Computed values

We ran HSE06 on r²SCAN geometries on an O atom (bonded to 1 In and 2 Ga at 1.87 to 2.10 Å) in amorphous In-Ga oxide (In:Ga = 3:1) (defect-free, quenched sample 2) (remark: such values missed their lab check; a learned potential made the glass) and found that its quadrupole coupling C_Q of ¹⁷O is 6.10 MHz.
We ran r2SCAN on m-ZrO2 (space group P21/c) with substitutional Gd at 6.25% and Sc at 6.25% of cation sites plus charge-compensating vacancies at 3.12% of O sites (zero external stress, random alloy modelled by one Zr28Gd2Sc2O62 SQS) (remark: not checked against measurements; a more distorted form of the stress-free polar phase is lower) and found that its energy relative to the polar Pca21 phase is -38.0 meV per formula unit.
We ran r²SCAN+rVV10 on the reaction Si-O + NH3 → Si-NH2 + H-O of one molecule with one Si-O bond in MgSiO3 with an amorphous structure (minimum encountered when sampling such bonds) (remark: this method missed its lab check on reaction energies; a learned potential made the glass; the search is unsure in glasses with a metal; the attacked bond doesn't fully break) and found that its reaction energy (from the free gas and the empty glass, negative if favourable) is -0.15 eV.
We ran RPBE on Al self-diffusion along the Σ11 (113)[1-10] symmetric tilt grain boundary in fcc Al (remark: the same calculation in r2SCAN missed its lab check) and found that its formation energy of the Al vacancy is 0.59 eV and its formation energy of the Al self-interstitial is 1.60 eV.